Calculated properties

[r²SCAN ΔSCF on r²SCAN+rVV10 geometries] bare GaAs (110) substrate, Xe atom (no bond to the surface) of reacted XeF2 (split into Xe (with no bond to the surface), F (on Ga) and F (on As)), adsorption density 0.74 nm⁻² (remark: its lab check passed, but had no case like this; other products may be lower): Xe 3d5/2 core-level binding energy (CLBE, from the surface's pre-adsorption vacuum level, aligned to one measured peak) = 675.17 eV
[HSE06 ΔSCF on r²SCAN+rVV10 geometries] clean anatase-TiO2(101) slab, Xe atom (no bond to the surface) of reacted XeF2 (split into Xe (with no bond to the surface) and 2 × F (on Ti)), adsorption density 0.86 nm⁻² (remark: its lab check passed, but had no case like this; other products may be lower): Xe 3d5/2 core-level binding energy (CLBE, from the surface's pre-adsorption vacuum level, aligned to one measured peak) = 674.77 eV